1. orthorhombic Co<sub>2</sub>NiAl<sub>3</sub> (space group Cmmm, No. 65): HSE density of states within about 0.4 eV of the Fermi energy 0.266 states/eV per atom, spin polarization near the Fermi level 9.35 %, largest local magnetic moment (spin contribution) 1.100 μB
2. Y2Sn3Sb (space group I41/amd), Al substituting for Sn (12-fold site), 1 in 12: HSE density of states within about 0.4 eV of the Fermi energy 0.326 states/eV per atom
3. Pt2B (space group P63/mmc): WC density of states within about 0.4 eV of the Fermi energy 0.510 states/eV per atom
4. Be2Nb3 (space group P4/mbm), V substituting for Nb (12-fold site), 1 in 18: HSE12 density of states within about 0.4 eV of the Fermi energy 0.691 states/eV per atom
5. tetragonal SrMg<sub>6</sub>Al<sub>2</sub> (space group P4/mmm, No. 123): WC density of states within about 0.4 eV of the Fermi energy 0.417 states/eV per atom
6. tetragonal Ca<sub>3</sub>LaPd<sub>4</sub> (space group P4/mmm, No. 123), Y at the Ca position (YCa) (next to 6 Ca and 8 Pd), 1 in 12: GGA-PBEsol density of states within about 0.4 eV of the Fermi energy 0.405 states/eV per atom
7. tetragonal TiTaV<sub>2</sub>Ge<sub>2</sub> (space group P4mm, No. 99): HISS density of states within about 0.4 eV of the Fermi energy 0.275 states/eV per atom
8. tetragonal CoPd<sub>2</sub> (space group I4/mmm, No. 139): r²SCAN density of states within about 0.4 eV of the Fermi energy 0.756 states/eV per atom, spin polarization near the Fermi level -61.80 %, largest local magnetic moment (spin contribution) 2.237 μB